Computed values

DFT-PBEsol run on PdGeO2 [R-3m] finished: a-axis lattice constant = 2.979 Å, c-axis length = 18.79 Å, D_calc = 7.281 g/cm3, mean NN distance = 2.028 Å, shortest bond length from Ge to its first coordination sphere = 2.002 Å, distance from Ge to its farthest first-shell neighbor = 2.002 Å
DFT-PBEsol run on Mn2AuZn [P4/mmm], +1% uniaxial strain along [110] finished: a-axis lattice constant = 3.192 Å, c-axis length = 5.637 Å, D_calc = 10.76 g/cm3, mean NN distance = 2.634 Å, shortest bond length from Mn to its first coordination sphere = 2.612 Å, distance from Mn to its farthest first-shell neighbor = 3.192 Å